Computed values

PET-MAD, by classical dynamics at 300 K predicts that orthorhombic LiSi$_3$N$_4$ in Cmc2$_1$, orthorhombic (temperature: 1600) has a linear thermal expansivity at 300 K by molecular dynamics using a universal machine-learned force field of 8.7 ×10⁻⁶ K⁻¹. PET-MAD, by classical dynamics at 300 K gives orthorhombic TaMgN$_2$ in Cmcm, orthorhombic (temperature: 1600) a linear thermal expansivity at 300 K by molecular dynamics using a universal machine-learned force field of 10.5 ×10⁻⁶ K⁻¹.